First-principles data

HSE06 on r²SCAN+rVV10 geometries predicts that Re-doped 2H-MoS$_{2}$ (P63/mmc, 12.5% of Mo sites substituted, 2.3×10²¹ cm⁻³) (bulk layered host at its undoped r2SCAN+rVV10 lattice constants, regularly spaced neutral dopants, without spin-orbit effects) (remark: not checked against measurements) has a mean energy of the Re d level in the conduction band relative to the VBM of 1.68 eV, an onset of the Re d band within the conduction band, measured from the valence band top of 1.34 eV, an upper edge of the rhenium d resonance in the conduction band with respect to the valence-band maximum of 1.86 eV, a degree of filling of the Re d-derived band lying in the conduction band of 11 % and a Re contribution to the Re d-derived level in the conduction band of 34 %.